Calculated properties

PdNiAu6 in I4/mmm, (100) surface, 6.0 Å film; DFT (PBEsol); net magnetic moment μ 0.06 μB/atom
MgCuSiO₄ in Imma; SOGGA; net magnetic moment μ 0.14 μB/atom
Tl₂MnCl₂Br₄ in I4/mmm, (101) surface plane, 22.8 Å thick layer; hybrid DFT (HSE06); net magnetic moment μ 0.33 μB/atom
Sc₃Mn₂CuPb₃ in Amm2; DFT (r2SCAN); net magnetic moment μ 0.84 μB/atom
ZrCo₂Al in Pm3̄m; WC; net magnetic moment μ 0.24 μB/atom [measured: ZrCo2Al (L2_1, Fm-3m): saturation moment per atom = 0.15 μB]
MnCoPdAu6 in Cm; rVV10; net magnetic moment μ 0.67 μB/atom
MnCoPtGa in F4̄3m, (110) surface plane, 8.4 Å thick layer; hybrid DFT (HSE06); net magnetic moment μ 1.45 μB/atom
CoAgAl2 in P-3m1, (11-20) surface, 8.5 Å film; GAM; net magnetic moment μ 0.28 μB/atom